Simulation summary

- hydroxylated m-HfO2 (-111) bearing 2.3 on-top OH/nm² and 2.3 bridge-bonded OH/nm², one impact of a neutral 50 eV Ar atom, incident along the normal, aimed at a point 0.1 Å from the highest Hf atom, on a line that passes 1.78 Å from O 0.7 Å below the top and 0.10 Å from Hf 1.7 Å below the top, slab at 0 K, at the moment of the greatest force on the projectile: r2SCAN molecular dynamics (remark: the pseudopotentials make the closest collision's repulsion too high; one trajectory, not a mean) force on the bombarding species 147.2 eV/Å, projectile–nearest Hf distance 1.38 Å, projectile depth below the topmost host atom (negative if above) 0.41 Å
- clean (110) surface of molybdenum, one impact of a neutral 50 eV Ar atom, normal incidence, impact line 0.87 Å from a top Mo atom and 0.84 Å from another Mo atom 2.1 Å below the top, slab at 0 K, at peak force on the projectile: r2SCAN molecular dynamics (remark: one trajectory, not a mean) force on the bombarding species 83.0 eV/Å, projectile–nearest Mo distance 1.45 Å, projectile depth below the topmost host atom (negative if above) -0.92 Å, E_kin of the projectile 18.44 eV
- initially bare W(110), after adding 14.2 F per nm², one impact of a neutral 25 eV Ar atom, incident along the normal, on a line that passes 1.68 Å from F 1.6 Å above the top and 1.37 Å from F 1.3 Å above the top, slab at 0 K, at the moment of the greatest force on the projectile: r2SCAN molecular dynamics (remark: one trajectory, not a mean) force on the bombarding species 17.4 eV/Å, projectile–nearest W distance 1.99 Å, projectile depth below the topmost host atom (negative if above) -0.95 Å, E_kin of the projectile 0.97 eV
- two-dimensional WSe2 monolayer, one impact of a neutral 25 eV Kr atom, normal incidence, impact line 0.51 Å from a top Se atom and 1.48 Å from a W atom 1.7 Å below the top, slab at 0 K, at peak force on the projectile: r2SCAN molecular dynamics (remark: one trajectory, not a mean) force on the bombarding species 31.7 eV/Å, projectile–nearest Se distance 1.80 Å, projectile depth below the topmost host atom (negative if above) -1.40 Å, E_kin of the projectile 6.17 eV
- NH2- and NH-containing a-Si3N4 in a rearranged atomic configuration, one impact of a neutral 35 eV Ar atom, incident along the normal, aimed at a point 0.1 Å from the highest Si atom, on a line that passes 0.60 Å from H 0.7 Å above the top and 0.66 Å from N at the top, slab at 0 K, at the moment of the greatest force on the projectile: r2SCAN molecular dynamics (remark: one trajectory, not a mean; a learned potential made the glass) force on the bombarding species 23.7 eV/Å, projectile–nearest N distance 1.68 Å, projectile depth below the topmost host atom (negative if above) -1.18 Å